Computed values

β-Si₃N₄, C_Si defect, net charge -2, off-centre C in the optimised geometry; HSE06; interatomic distance from C to each of its 2 nearest N among the neighbours of C and of its original site: 1.50 Å; C–N stretching force constant for the 2 nearest N atoms among the neighbors of C and of its initial site: 10.9 eV/Å²; 3rd shortest C–N distance, counting neighbors of C and of its unrelaxed position: 1.52 Å; stretching constant k(C–N) for the 3rd nearest N among atoms neighboring C or its starting site: 8.1 eV/Å²; interatomic distance between C and the closest of the silicon atoms neighboring it or its unrelaxed position: 1.95 Å; radial force constant for the shortest C–Si contact (counting Si atoms neighbouring C or its unrelaxed site): 9.4 eV/Å²
BN (space group F-43m), interstitial C, charge +1, 1 unpaired electron; r2SCAN; minimum carbon–nitrogen separation r_min: 1.23 Å; k_stretch(C–N) for the nearest N: 71.6 eV/Å²; shortest C–B distance around C (×2): 1.51 Å; radial force constant kr between C and each of its 2 nearest B neighbours: 19.1 eV/Å²
Al1 N1, Cᵢ defect, charge state -2; PBEsol (remark: from a small supercell, whose images affect the defect strongly); minimum carbon–nitrogen separation r_min: 1.52 Å; k_stretch(C–N) for the nearest N: 19.6 eV/Å²; minimum carbon–aluminum separation r_min: 1.81 Å; k_stretch(C–Al) for the nearest Al: 20.6 eV/Å²; C–Al distance (2nd to 3rd nearest Al atoms): 1.91 Å; bond-stretching force constant between carbon and each of its 2nd to 3rd closest aluminum atoms: 12.0 eV/Å²